formula; symmetry; theory; result
Rb3TlS3; C2/m, No. 12; r2SCAN+rVV10; "⟨V_Bader⟩(Rb) 29.5 Å^3; ⟨V_Bader⟩(Tl) 24.3 Å^3; ⟨V_Bader⟩(S) 39.3 Å^3"
PdAuTe4; C2/m, No. 12; r2SCAN+rVV10; "⟨V_Bader⟩(Pd) 18.4 Å^3; ⟨V_Bader⟩(Au) 22.6 Å^3; ⟨V_Bader⟩(Te) 27.8 Å^3"
Mg2SnBi; P1, No. 1; r2SCAN+rVV10; "⟨V_Bader⟩(Mg) 8.6 Å^3; ⟨V_Bader⟩(Sn) 43.9 Å^3; ⟨V_Bader⟩(Bi) 53.0 Å^3"
Fe3(PO4)2(OH)3; Pbcn, No. 60; r2SCAN+U; "⟨V_Bader⟩(Fe) 7.8 Å^3; ⟨V_Bader⟩(H) 1.8 Å^3; ⟨V_Bader⟩(P) 2.8 Å^3; ⟨V_Bader⟩(O) 13.9 Å^3"
Ca4CuAl3; Pmm2, No. 25; r2SCAN meta-GGA; "⟨V_Bader⟩(Ca) 16.8 Å^3; ⟨V_Bader⟩(Cu) 37.2 Å^3; ⟨V_Bader⟩(Al) 37.4 Å^3"
AgVO2(SeO3); Pbcm, No. 57; r2SCAN meta-GGA; "⟨V_Bader⟩(Ag) 18.7 Å^3; ⟨V_Bader⟩(V) 6.7 Å^3; ⟨V_Bader⟩(Se) 15.1 Å^3; ⟨V_Bader⟩(O) 13.7 Å^3"
Pa2ICl8; C2/m, No. 12; r2SCAN+rVV10; "⟨V_Bader⟩(Pa) 19.2 Å^3; ⟨V_Bader⟩(I) 52.0 Å^3; ⟨V_Bader⟩(Cl) 33.4 Å^3"
Na3LiTc2O6; C2/m, No. 12; r2SCAN meta-GGA; "⟨V_Bader⟩(Na) 7.5 Å^3; ⟨V_Bader⟩(Li) 3.0 Å^3; ⟨V_Bader⟩(Tc) 10.8 Å^3; ⟨V_Bader⟩(O) 13.5 Å^3"
Th3P4-type Pa3As4; -; r2SCAN meta-GGA; "⟨V_Bader⟩(Pa) 20.9 Å^3; ⟨V_Bader⟩(As) 24.1 Å^3"
Ba3Te2; R-3m, No. 166; r2SCAN+rVV10; "⟨V_Bader⟩(Ba) 43.7 Å^3; ⟨V_Bader⟩(Te) 56.6 Å^3"
La4BiTe3; Cmmm, No. 65; r2SCAN+rVV10; "⟨V_Bader⟩(La) 24.9 Å^3; ⟨V_Bader⟩(Bi) 45.7 Å^3; ⟨V_Bader⟩(Te) 43.2 Å^3"
Li3Mg4Cu; P4/mmm, No. 123; r2SCAN meta-GGA; "⟨V_Bader⟩(Li) 4.0 Å^3; ⟨V_Bader⟩(Mg) 25.3 Å^3; ⟨V_Bader⟩(Cu) 36.4 Å^3"
Pd4Cu; I4/mmm; r2SCAN meta-GGA; "⟨V_Bader⟩(Pd) 15.1 Å^3; ⟨V_Bader⟩(Cu) 10.9 Å^3"
CaPt2; P63/mmc; r2SCAN meta-GGA; "⟨V_Bader⟩(Ca) 12.8 Å^3; ⟨V_Bader⟩(Pt) 21.7 Å^3"
Nb6SnSb; Amm2, No. 38; r2SCAN meta-GGA; "⟨V_Bader⟩(Nb) 17.1 Å^3; ⟨V_Bader⟩(Sn) 22.8 Å^3; ⟨V_Bader⟩(Sb) 24.1 Å^3"
TlAg2AlF6; R-3; r2SCAN meta-GGA; "⟨V_Bader⟩(Tl) 26.2 Å^3; ⟨V_Bader⟩(Ag) 20.0 Å^3; ⟨V_Bader⟩(Al) 3.0 Å^3; ⟨V_Bader⟩(F) 13.0 Å^3"
Sc5CuAg4; P4/mmm; r2SCAN meta-GGA; "⟨V_Bader⟩(Sc) 12.0 Å^3; ⟨V_Bader⟩(Cu) 23.6 Å^3; ⟨V_Bader⟩(Ag) 27.3 Å^3"
NiPdAu2O4; C2/m, No. 12; r2SCAN+U; "⟨V_Bader⟩(Ni) 8.7 Å^3; ⟨V_Bader⟩(Pd) 11.2 Å^3; ⟨V_Bader⟩(Au) 19.4 Å^3; ⟨V_Bader⟩(O) 10.3 Å^3"
Y2Ag7Al3; P2/m, No. 10; r2SCAN meta-GGA; "⟨V_Bader⟩(Y) 17.2 Å^3; ⟨V_Bader⟩(Ag) 22.0 Å^3; ⟨V_Bader⟩(Al) 14.2 Å^3"
HfCu4Zn4; I4/mmm; r2SCAN meta-GGA; "⟨V_Bader⟩(Hf) 13.4 Å^3; ⟨V_Bader⟩(Cu) 13.9 Å^3; ⟨V_Bader⟩(Zn) 13.6 Å^3"
C4H15NO12Si5; P2_1, No. 4; r2SCAN+rVV10; "⟨V_Bader⟩(N) 7.3 Å^3; ⟨V_Bader⟩(H) 5.0 Å^3; ⟨V_Bader⟩(Si) 2.7 Å^3; ⟨V_Bader⟩(C) 9.0 Å^3; ⟨V_Bader⟩(O) 17.9 Å^3"
antiperovskite Y3TlC; -; r2SCAN meta-GGA; "⟨V_Bader⟩(Y) 17.2 Å^3; ⟨V_Bader⟩(Tl) 47.1 Å^3; ⟨V_Bader⟩(C) 19.8 Å^3"
Ba2Pb(AsO4)2; R-3m, No. 166; r2SCAN meta-GGA; "⟨V_Bader⟩(Ba) 22.2 Å^3; ⟨V_Bader⟩(Pb) 21.9 Å^3; ⟨V_Bader⟩(As) 7.6 Å^3; ⟨V_Bader⟩(O) 14.9 Å^3"
La3MnAl3Si2; P-62m, No. 189; r2SCAN meta-GGA; "⟨V_Bader⟩(La) 22.6 Å^3; ⟨V_Bader⟩(Mn) 20.6 Å^3; ⟨V_Bader⟩(Al) 18.3 Å^3; ⟨V_Bader⟩(Si) 28.8 Å^3"